Computed values

Crystal & Space group & Method & Result \\
\hline
Pd8SnSb2 & C2/m & DFT (r2SCAN) & L* value 80; CIELAB a* 0.00; CIE b* 6; colour coordinate C* (CIELAB) 6 \\
Mn6Ga2CN & Fm-3m & DFT (r2SCAN) & maximum spin moment within an atomic sphere 2.95 μB; altermagnetic stabilisation energy, min E_other − min E_AM -71 meV per magnetic atom \\
Fe3Co4 & Cm & DFT (r2SCAN) & formation energy per atom -0.12 eV atom⁻¹ \\
TiVWCo9 & R3m & DFT (r2SCAN) & Fermi-level DOS including spin-orbit effects 0.88 per eV per atom; SOC-corrected cohesive energy 4.89 eV atom⁻¹ \\
Rb2TlNpO6 & I4/mmm & r²SCAN shifted to the HSE06 gap & energy at which direct absorption first reaches 1 per micrometre 3.88 eV; calculated energy difference ΔE (absorption onset minus band gap) 0.85 eV; energy at which direct absorption first reaches 10 per micrometre 4.07 eV; α at 589 nm (direct transitions only) 0.00 per μm; theoretical maximum power conversion efficiency of a 0.5 μm thick solar cell from direct absorption 0.4 % \\
Ba3PtS2 & Immm & r²SCAN+rVV10 & electric field gradient V_zz at S -0.27 ×10²¹ V/m²; S-site field-gradient asymmetry parameter 0.82; magnitude of e²qQ/h at the S site 0.451 MHz; highest S NQR frequency 0.249 MHz \\
Sr3ScCrO6 & R-3c & r²SCAN+U & magnitude of e²qQ/h at the Sc site 32.8 MHz; highest Sc NQR frequency 7.02 MHz; electric field gradient V_zz at Cr -0.93 ×10²¹ V/m²; Cr-site field-gradient asymmetry parameter 0.00; magnitude of e²qQ/h at the Cr site 3.37 MHz; highest Cr NQR frequency 1.69 MHz \\
CaHf2WO8 & Cmmm & DFT (r2SCAN) & average partial charge on calcium by Bader partitioning 1.61 e; average partial charge on hafnium by Bader partitioning 2.73 e; average partial charge on tungsten by Bader partitioning 3.20 e; average partial charge on oxygen by Bader partitioning -1.28 e \\